DFT results

Within BEEF-vdW, the YCo4Sn2Ge4(100) surface (No. 121) (t_film = 9.8 Å) is found to have a density of states N(E) averaged over approximately EF ± 0.2 eV of 0.652 states/eV per atom.